formula  symmetry  case  method  remark  result
C₂Ge₃Si₇  Cm  -  PBEsol  -  density of states within about 0.4 eV of the Fermi level 0.091 states/eV per atom
Cd₃MnO₆Zn₂  Cm  -  PBE  -  density of states within about 0.4 eV of the Fermi level 0.113 states/eV per atom; spin polarisation near the Fermi level 63.84 %; largest spin moment on one atom 4.216 μB; energy of mixing from CdZnO2 and CdMnO2 in the Cm structure -9.787 meV/atom
AsCeGaNi₂  Fmm2  -  PBEsol  -  density of states within about 0.4 eV of the Fermi level 1.822 states/eV per atom
TaPtSe4  P-3m1  neutral Se-on-Pt antisite, 24-atom cell  optB88-vdW  -  density of states within about 0.4 eV of the Fermi level 0.351 states/eV per atom
C₂SiTa  P6₃mc  substitutional N impurity at the C site (next to 3 Si and 1 Ta), substituted fraction x = 1/16  PBEsol  -  density of states within about 0.4 eV of the Fermi level 0.392 states/eV per atom
Si₄TaTi₂V  Pmm2  substitutional Zr impurity at the vanadium site, substituted fraction x = 1/4  PBEsol  -  density of states within about 0.4 eV of the Fermi level 0.587 states/eV per atom
S₄TaW  P6̄m2  substitutional Fe impurity at the W site, substituted fraction x = 1/4  PBE+D3(BJ)  -  density of states within about 0.4 eV of the Fermi level 0.475 states/eV per atom; spin polarisation near the Fermi level 17.48 %; net spin moment of the cell 1.555 μB; largest spin moment on one atom 1.413 μB
AgLi₂P  P6₃/mmc  -  PBEsol  -  density of states within about 0.4 eV of the Fermi level 0.068 states/eV per atom
GeSiSn₂  P3m1  -  PBEsol  -  density of states within about 0.4 eV of the Fermi level 0.150 states/eV per atom
Fe  Fm3̄m  -  r2SCAN  doubtful  density of states within about 0.4 eV of the Fermi level 1.618 states/eV per atom
BaNb₂O₆Pb  Fm3̄m  neutral interstitial Ba, 30-site supercell  PBE  -  density of states within about 0.4 eV of the Fermi level 0.328 states/eV per atom
MoSi₈W₃  P2/m  neutral W monovacancy (site 1 of 2), 24-site supercell  PBEsol  -  density of states within about 0.4 eV of the Fermi level 0.115 states/eV per atom